Simulation summary

rhombohedral Sr<sub>3</sub>W<sub>2</sub>O<sub>9</sub> in R-3c; r2SCAN; EFG V<sub>zz</sub> (Sr): -0.97 ×10²¹ V/m²; EFG asymmetry parameter η at the Sr site: 0.85; absolute value of eQV_zz/h at the strontium nucleus: 7.16 MHz; highest zero-field quadrupole resonance frequency of the Sr nuclei: 1.12 MHz; EFG V<sub>zz</sub> (W): 24.3 ×10²¹ V/m²; EFG asymmetry parameter η at the W site: 0.00
hexagonal Nb<sub>2</sub>Fe<sub>3</sub>Pt in P6<sub>3</sub>/mmc; r2SCAN; EFG V<sub>zz</sub> (Nb): 3.19 ×10²¹ V/m²; EFG asymmetry parameter η at the Nb site: 0.00; absolute value of eQV_zz/h at the niobium nucleus: 24.7 MHz; highest zero-field quadrupole resonance frequency of the Nb nuclei: 4.12 MHz; EFG V<sub>zz</sub> (Fe): -3.56 ×10²¹ V/m²; EFG asymmetry parameter η at the Fe site: 0.95
tetragonal BaNi<sub>2</sub>Al<sub>2</sub> in P4/nmm; r2SCAN; EFG V<sub>zz</sub> (Ba): -9.20 ×10²¹ V/m²; EFG asymmetry parameter η at the Ba site: 0.00; absolute value of eQV_zz/h at the barium nucleus: 52.5 MHz; highest zero-field quadrupole resonance frequency of the Ba nuclei: 26.3 MHz
monoclinic In<sub>3</sub>Te<sub>2</sub>Se<sub>2</sub> in C2/m; r2SCAN+rVV10; EFG V<sub>zz</sub> (Te): 13.9 ×10²¹ V/m²; EFG asymmetry parameter η at the Te site: 0.47; EFG V<sub>zz</sub> (Se): -7.61 ×10²¹ V/m²; EFG asymmetry parameter η at the Se site: 0.67